First-principles data

H interstitial near where SiO2 meets the (1-100) face of GaN, 0.1 Å from interface 1 in a-SiO2, bonded to 1 N for q = +1 and to 1 N for q = -1
functional: DFT-HSE06
remark: one site in one model; the H stays a proton, with its electrons on the stack's own atoms; this method missed its lab check; includes rebonding
E_T,vert(0→-1) − E_V(GaN): 3.85 eV
reorganization energy in the final charge state, q = 0 → -1: 0.90 eV
E_T,vert(-1→0) − E_V(GaN): 1.86 eV
reorganization energy in the final charge state, q = -1 → 0: 1.09 eV
mass-weighted distortion ΔQ (0/-1): 4.2 amu^½ Å